Calculations on the gas-phase reaction AlMeCl2(C2H4) → AlMeCl2 + C2H4 with PBE0-D3(BJ) yield a shortest Al-C distance to the leaving ligand in the reactant of 2.542 Å, a longest Al-C distance to the leaving ligand in the reactant of 2.594 Å, a total Wiberg-Mayer bond order to the leaving ligand of 0.28, a relaxed force constant of the bond that breaks of 23 N/m, a Bader charge on the leaving ligand in the reactant of 0.02 e and an electronic dissociation energy to unrelaxed fragments of 71 kJ/mol.